Calculated properties

rhombohedral Na3(CO3)F (R-3c, rhombohedral) was studied in HSE06, where its theoretical band gap equals 6.54 eV.

Within r²SCAN, monoclinic ScGa2RhO6 (P21/m, monoclinic) is found to have a volume of 11.4 Å³ per atom.

Within r2SCAN+rVV10, hexagonal CsMo3Te3 (P63/m, hexagonal) is found to have a density ρ of 6.53 g/cm3, an E_hull (compound itself excluded from the hull) of -48 meV atom⁻¹ and an atomisation energy per atom of 4.36 eV atom⁻¹.

The (01-11) surface of Al7P5Se3 (P3m1) was studied in r2SCAN+rVV10, where its γ_surf equals 1.02 J/m^2.

Within r²SCAN, the (112) surface of Ta3NbSi2 (Cmmm) is found to have a γ_surf of 2.74 J/m^2.

monoclinic Cr8PaTiSn7As7O48 (C2, monoclinic) was studied in r2SCAN+U, where its volume equals 10.5 Å³ per atom.

orthorhombic ordered InSb0.5As0.5 (P212121, orthorhombic) was studied in r2SCAN+rVV10, where its shear modulus equals 18 GPa and its Young's modulus (Y) equals 48 GPa.

Within HSE06, LiScO2 (P63/mmc) is found to have a magnetic moment per atom of 0.00 μB/atom.

a wolframite-type nickel molybdate(010) slab was studied in r²SCAN, where its γ_surf equals 0.73 J/m^2.

Cr22VReO72 (Cm) was studied in HSE06, where its theoretical band-gap energy (incl. SOC) equals 1.67 eV.

The (100) surface of LaNiGe3 (I4mm) was studied in RPBE (remark: on (100), next to La and Ni), where its RPBE dissociative adsorption energy of H2 (adjacent fragments) equals 0.42 eV.

tetragonal Ba2HfO4 (I4/mmm, tetragonal) was studied in r2SCAN+U, where its bulk modulus B_0 equals 120 GPa.